KBa4Bi3O (I4/mcm), using the KBa4Sb3O cell parameters | GGA-PBE | shear modulus (Hill average) 17.29 GPa | Young's modulus (Hill average) 43.20 GPa | elastic constant C11 52.49 GPa | elastic constant C12 14.34 GPa | elastic constant C13 19.01 GPa
InAl2GaSe6 (R3) | MACE-MPA-0 (machine-learned potential) | shear modulus (Hill average) 21.70 GPa | Young's modulus (Hill average) 58.42 GPa | elastic constant C11 102.4 GPa | elastic constant C12 57.23 GPa | elastic constant C13 37.75 GPa | elastic constant C33 101.1 GPa
ordered HgS0.8Se0.2 (R3m) | Stillinger-Weber (force field) | shear modulus (Hill average) 22.98 GPa | Young's modulus (Hill average) 61.64 GPa | elastic constant C11 97.38 GPa | elastic constant C12 50.99 GPa | elastic constant C13 46.08 GPa | elastic constant C33 101.7 GPa
cubic PbZrO3 (Pm-3m) | PET-OMat-S (machine-learned potential) | shear modulus (Hill average) 77.78 GPa | Young's modulus (Hill average) 199.9 GPa | elastic constant C11 292.9 GPa | elastic constant C12 86.41 GPa | elastic constant C44 64.28 GPa | Poisson's ratio (Hill average) 0.285; vs experimental value: C11 212 GPa (cubic perovskite, single crystal, paraelectric phase, 151 K above Tc, slightly clamped, Brillouin light scattering), C44 62.6 GPa (cubic perovskite, single crystal, paraelectric phase, close to the antiferroelectric transition temperature, Brillouin light scattering)
half-Heusler LiZnN | GGA-PBE | shear modulus (Hill average) 83.89 GPa | Young's modulus (Hill average) 202.2 GPa | elastic constant C11 268.8 GPa | elastic constant C12 37.19 GPa | elastic constant C44 67.45 GPa
ordered YIn0.5Ga0.5O3 (R3) | GGA-PBEsol | shear modulus (Hill average) 59.24 GPa | Young's modulus (Hill average) 158.5 GPa | elastic constant C11 276.2 GPa | elastic constant C12 156.4 GPa | elastic constant C13 104.2 GPa
Cs2LiAsBr6 (P4/mmm) | SevenNet-0 (machine-learned potential) | shear modulus (Hill average) 7.43 GPa | Young's modulus (Hill average) 19.40 GPa | elastic constant C11 37.80 GPa | elastic constant C12 17.43 GPa | elastic constant C13 9.68 GPa | elastic constant C33 16.80 GPa
ordered CuInSe0.5S1.5 (C2) | r²SCAN | shear modulus (Hill average) 26.27 GPa | Young's modulus (Hill average) 70.08 GPa | Poisson's ratio (Hill average) 0.334 | longitudinal speed of sound in a polycrystal 4.580 km/s | transverse speed of sound in a polycrystal 2.288 km/s
TiNi4Al (F-43m) | MACE-MPA-0 (machine-learned potential) | shear modulus (Hill average) 69.07 GPa | Young's modulus (Hill average) 181.6 GPa | elastic constant C11 230.6 GPa | elastic constant C12 129.1 GPa | elastic constant C44 84.90 GPa | Poisson's ratio (Hill average) 0.314
cubic Laves phase CaPd2 | PET-MAD-S 1.6 (machine-learned potential) | shear modulus (Hill average) 34.29 GPa | Young's modulus (Hill average) 92.35 GPa | elastic constant C11 130.5 GPa | elastic constant C12 85.26 GPa | elastic constant C44 45.32 GPa | Poisson's ratio (Hill average) 0.347
CrTaC2 (R-3m) | SevenNet-0 (machine-learned potential) | shear modulus (Hill average) 93.23 GPa | Young's modulus (Hill average) 249.2 GPa | elastic constant C11 404.2 GPa | elastic constant C12 220.4 GPa | elastic constant C13 190.8 GPa | elastic constant C33 307.7 GPa
Ni6TaGeSi (P-6) | MACE-MPA-0 (machine-learned potential) | shear modulus (Hill average) 53.34 GPa | Young's modulus (Hill average) 146.0 GPa | elastic constant C11 282.6 GPa | elastic constant C12 170.6 GPa | elastic constant C13 139.3 GPa | elastic constant C33 223.8 GPa